Within HSE06 (VASP, on a learned potential's structure), the Si(001)/SiO2 interface (model A, ε = +0.7%) with Si hopping via O-Si⁴⁺-O around site 19 (θ(Si-O-Si) = 144°, 155°) is found to have a formation energy with respect to the atom in crystalline silicon of 2.87 eV and a hopping barrier of 2.40 eV.